MoY2Ba3O9 [P-3m1], neutral vacancy on the Ba sublattice (site 1 of 2), 30-atom supercell, referenced to the pure elements by r²SCAN+rVV10 → formation enthalpy 9.54 eV
WNbCu6Te8 [P-4m2], neutral Te-on-Cu antisite defect (site 2 of 3), 32-atom supercell, referenced to the pure elements by r²SCAN → formation enthalpy 2.17 eV
Zr3Se2Te4 [P-3m1], neutral Se vacancy, 36-atom cell, from the pure elements by r²SCAN+D3(BJ) → formation enthalpy 3.92 eV
VK2Br6 [Fm-3m], neutral vacancy on the K sublattice, 36-atom supercell, referenced to the pure elements by mBEEF (remark: doubtful: it includes the strain energy of another functional's geometry) → formation enthalpy 4.12 eV
Sc2Se3 [C2/c], neutral vacancy on the Sc sublattice (site 1 of 2), Se-rich environment, 30 atoms per supercell by PET-OMat-S (machine-learned potential) → formation enthalpy 2.24 eV
MoVTa2C2 [P3m1], neutral vanadium-on-Mo antisite defect, 24-atom supercell, referenced to the pure elements by GGA-PBEsol → formation enthalpy -0.34 eV
Al4Ga3As6Sb [Imm2], neutral vacancy on the Ga sublattice (site 2 of 3), 28-atom supercell, referenced to the pure elements by GGA-PBEsol → formation enthalpy 3.34 eV
CaMo6Te6 [P-6], neutral Te vacancy (site 1 of 2), 26-atom cell, from the pure elements by revTPSS (remark: doubtful: it includes the strain energy of another functional's geometry) → formation enthalpy 2.76 eV
In2NiPd [Fm-3m], neutral vacancy on the Ni sublattice, 32-atom supercell, referenced to the pure elements by r²SCAN → formation enthalpy -0.21 eV
Li2FeAlO4 [Pmn21], neutral Fe-on-Al antisite, 32-atom cell, from the pure elements by GGA-PBEsol (remark: doubtful) → formation enthalpy 5.20 eV
Al2Ga4PAs5 [P1], neutral interstitial H, 24-atom supercell, referenced to the pure elements by PBEsol+D3(BJ) (remark: doubtful: it includes the strain energy of another functional's geometry) → formation enthalpy 1.52 eV
InCu2Ba [R-3m], neutral interstitial O, 32-atom supercell, referenced to the pure elements by HSE06 (remark: doubtful: it includes the strain energy of another functional's geometry) → formation enthalpy -3.58 eV